DFT results

Q: What does DFT (PBEsol) give for C54 TiSi2(100) in Fddd (slab thickness = 3.6 Å)?
A: The specific surface energy is 2.20 J m⁻².

Task: estimate the HSE06 hybrid DFT result for InN(10-10) (slab thickness = 6.1 Å).
Answer: VBM depth below vacuum 5.71 eV

Task: estimate the PBE+D3(BJ) result for a sheet of Pt3Se5S in R3 (1 layer).
Answer: formation energy -0.23 eV/atom

Task: estimate the HSE06@PBE result for orthorhombic GeTe in Ibam (remark: doubtful: the step to a band edge, which was taken from another method's bands, may not hold here).
Answer: calculated minimum direct energy gap 0.566 eV

Q: What does DFT (PBE) give for molybdenum replacing vanadium in monoclinic V2CaO6 in C2/m (dopant: Mo, 25%)?
A: The lattice parameter a is 10.98 Å, the b lattice parameter is 3.736 Å, the c is 7.213 Å, the mean dopant-site bond length (CN = 5) is 1.884 Å and the ΔV_atom/V_atom is 2.900 %.

Task: estimate the PET-OMAD-S (machine-learned potential) result for monoclinic VTaO5(010) in P2_1/m (slab thickness = 7.4 Å).
Answer: specific surface energy 0.57 J m⁻²

Q: What does DFT (PBEsol) give for cubic ordered Ba0.5Sr0.5Ti0.5Zr0.5O3 in F-43m?
A: The lattice parameter a is 8.098 Å.

Q: What does rVV10 give for cadmium replacing indium in orthorhombic InCl in Cmcm (dopant: Cd, 25%)?
A: The lattice parameter a is 4.418 Å, the b lattice parameter is 12.14 Å, the c is 4.139 Å, the mean dopant-site bond length (CN = 5) is 2.997 Å and the ΔV_atom/V_atom is -6.369 %.

Q: What does r2SCAN+D3(BJ)-ATM give for monoclinic TaLaO4(010) in P2/c (slab thickness = 5.7 Å)?
A: The VBM depth below vacuum is 7.08 eV.

Task: estimate the AM05 result for trigonal Si3CGe2(11-20) in P3m1 (slab thickness = 7.3 Å) (remark: doubtful: it includes the strain energy of another functional's geometry).
Answer: specific surface energy 0.68 J m⁻²

Q: What does PET-OMat-S (machine-learned potential) give for triclinic ordered LiSbSe1.5S0.5 in P1?
A: The formation energy is -0.64 eV/atom.

Q: What does DFT (PBE) give for B substituting for C in C in Fd-3m (1 in 54)?
A: The lattice parameter a is 3.575 Å, the mean dopant-site bond length (CN = 4) is 1.587 Å and the ΔV_atom/V_atom is 0.589 %.